Computed values

| compound | space group | method | result |
|---|---|---|---|
| SrPdAuIn$_{2}$ | P4/nmm | DFT (r2SCAN) | quadrupole coupling size (Pd) 93.7 MHz; highest NQR line (Pd) 28.1 MHz |
| HoMn2 | Fd-3m | DFT (r2SCAN) | electrons per atom (filled shells, Ho 5d) 2.4; band centre from the Fermi level (filled shells, Ho 5d) -1.72 eV; electrons per atom (filled shells, Mn 3d) 5.5; band centre from the Fermi level (filled shells, Mn 3d) -3.30 eV |
| La$_{2}$Mg$_{3}$Cu$_{2}$ | C2/m | DFT (r2SCAN) | elastic constant (C46) -5.9 GPa |
| Nd$_{4}$Os$_{6}$O$_{19}$ | I23 | DFT (r2SCAN) | net spin moment without 4f moments (with spin-orbit coupling) 1.75 μB per formula unit |
| Ir$_{4}$InB$_{4}$ | P4$_{2}$/n | DFT (r2SCAN) | volume 13 Å³ per atom |
| La$_{5}$Cu$_{2}$Ga$_{3}$Al$_{15}$ | I4mm | DFT (r2SCAN) | interband ε2 (0.5 eV) 106; interband ε2 (0.75 eV) 63; interband ε2 (1 eV) 47; interband ε2 (1.25 eV) 36; interband ε2 (1.5 eV) 31; interband ε2 (2 eV) 25 |
| Rb6TeO6 | R-3 | DFT (r2SCAN) | theoretical least direct gap 1.90 eV; theoretical band gap with spin-orbit coupling 1.88 eV |
| Ca6In2ON | Fm-3m | DFT (r2SCAN) | absorption of a small sphere in water (400 to 700 nm) 11 μm²/μm³; absorption of a small sphere in water (700 to 1350 nm) 24 μm²/μm³ |